Simulation summary

Q: What does LDA give for cubic MgZn3O4 [P-43m, #215]?
A: The mixing energy relative to ZnO and MgO in the F-43m structure is -8.892 meV/atom.